DFT results

1. gaseous Ru(CO)3(PF3)⁺, doublet, cation of: tricarbonyl(trifluorophosphine)ruthenium: ωB97X-D3(BJ) largest carbon–ruthenium–phosphorus bond angle 179 degrees